DFT (PBEsol) run on BaCaZn2Si2 (space group No. 164), at the lattice parameters of BaCaZn2Ge2 finished: electronic DOS in a window of about ±0.2 eV centered on the Fermi energy = 0.200 states/eV per atom
LAK run on Cu3Ni (space group Pm-3m), on the lattice of Cu3Al finished: electronic DOS in a window of about ±0.2 eV centered on the Fermi energy = 0.569 states/eV per atom, ⟨vF⟩ = 3.923 10⁵ m/s, spin polarisation near the Fermi level = -27.70 %, maximum local spin moment = 0.245 μB
DFT (PBEsol) run on Hf2AlN3 (space group Immm) finished: electronic DOS in a window of about ±0.2 eV centered on the Fermi energy = 0.226 states/eV per atom
rMS-RPBEl run on Mo3Cr (space group Immm) finished: electronic DOS in a window of about ±0.2 eV centered on the Fermi energy = 0.633 states/eV per atom, ⟨vF⟩ = 6.251 10⁵ m/s